Simulation summary

LDA on r2SCAN+rVV10 geometries run on free-standing Hf0.5Zr0.5O2 slab (parent phase: tetragonal P42/nmc, orientation: (101), cation layers: 6), Miller indices referred to a 3.6 × 3.6 × 5.2 Å cell, Hf and Zr alternating plane by plane, unpassivated, 1 Zn on Hf sites and 1 O vacancy per 45 Å² surface cell, dopants in the central layers (remark: not checked against measurements; the doped film is only metastable; includes a rearrangement of a face) finished: solution energy (taking up wurtzite ZnO and giving off monoclinic HfO2) = 1.663 eV per Zn, magnitude of the change on doping in the vacuum-level step = 0.21 eV
r2SCAN on r2SCAN+rVV10 geometries run on polar o-phase (Pca21) ZrO2 (100) film with 6 layers of metal ions and vacuum on both sides, polar axis along c, 1×2 supercell, clean surfaces, 1 Zn substituting for Zr in the second cation layer, 1 O vacancy, both per 51 Å² supercell (remark: not checked against measurements) finished: solution energy (taking up wurtzite ZnO and giving off monoclinic ZrO2) = 1.037 eV per Zn, change on doping in the vacuum-level step (face near the dopants minus far face) = 0.19 eV